- CrB-type SrSi (space group Cmcm), (100) surface, 7.2 Å film: DFT-PBE electronic DOS in a window of about ±0.2 eV centered on the Fermi energy 0.766 states/eV per atom
- orthorhombic WRhO<sub>2</sub>S<sub>2</sub> (space group Cmmm): DFT-PBEsol a-axis length 6.681 Å, unit-cell parameter b 7.969 Å, c-axis length 3.166 Å, theoretical density 7.543 g/cc, average nearest-neighbor distance ⟨d<sub>NN</sub>⟩ 2.125 Å, shortest interatomic contact 2.021 Å
- rhombohedral AlCu (space group R-3m), (11-20) surface, 6.9 Å thick film: DFT-r2SCAN average nearest-neighbor distance ⟨d<sub>NN</sub>⟩ 2.528 Å, slab thickness between the outermost nuclei 5.557 Å, shortest interatomic contact 2.465 Å
- delafossite CoPtO<sub>2</sub>, Ga<sub>Co</sub> center, 1-in-7 replacement: DFT-r2SCAN electronic DOS in a window of about ±0.4 eV centered on the Fermi energy 0.183 states/eV per atom